Crystal, System, Theory, Remark, E_seg relative to a substitutional site in bulk RuAl (negative if bound) [eV]
Cu at a Ru site of the [-111] Σ7 (321) symmetric tilt grain boundary in RuAl with the CsCl structure, "substitutional at the most compressed Ru site, one solute per 1.00 nm²", r²SCAN, not checked against measurements, -0.57